Crystal & Space group & System & Method & Result \\
\hline
CuInSe2 & P-4m2 & - & r²SCAN+rVV10 & rms displacement along one axis at 298 K (Cu) 0.144 Å; rms displacement along one axis at 298 K (In) 0.115 Å; rms displacement along one axis at 298 K (Se) 0.111 Å \\
PtSeCl & #131 & - & r2SCAN & daylight through a 10 nm film 55 % \\
UB2O6 (uranyl metaborate) & #15 & at T = 300 K & r²SCAN+rVV10 & four phonon percent of heat carrying phonons scattering 9; tunnelling percent of conductivity 6 \\
TiIr2Cu & P4/mmm & 193Ir Mössbauer spectrum & r2SCAN & quadrupole splitting (Ir) 2.41 mm/s; field gradient Vzz (Ir) 15.0 ×10²¹ V/m²; field gradient's asymmetry (Ir) 0.49 \\